DFT results

Compound; Case; Functional; Remark; Result
surface reaction CH3C(CH)C(CH2)CH3* + O* ⟶ CH3C(CH)C(CH)CH3* + OH* on the Ru(10-11) slab; -; optB88-vdW//rev-vdW-DF2; not checked against measurements; reaction energy E_rxn, non-interacting separate adsorbates 0.07 eV
surface reaction CH3C(O)O* + O* ⟶ CH2C(O)O* + OH* on the Rh(111) slab; -; rev-vdW-DF2; not checked against measurements; reaction energy E_rxn, non-interacting separate adsorbates 0.66 eV
bare Mo(110); "reaction MoOCl4 → MoCl4* + O* at a full inhibitor layer of acetylacetone (enol) (bound by Hacac → C5H7O2* + ½ H2; 3.3 per nm²), 1.54 nm² cell"; optB88-vdW//r²SCAN+rVV10; "not checked against measurements; other bonds change too; the inhibitors move aside, over an unknown barrier"; energy change of reaction from isolated reactants to adsorbed products -0.90 eV
H-passivated Si(100)-2×1 with each dimer atom bonded to one H; reaction BCl3 → BCl2* + Cl* (opening one of the surface's Si-Si bonds), 1.18 nm² cell; HSE06-D3(BJ)//r²SCAN+rVV10; not checked against measurements; energy of the adsorbed products relative to the separated reactants, with surface annealing -0.30 eV